Calculated properties

Q: What does PET-MAD-S 1.6 (machine-learned potential) give for the (11-20) surface plane of TiTaCAl (R3m) (4.6 Å thick)?
A: The specific surface energy is 2.83 J m-2.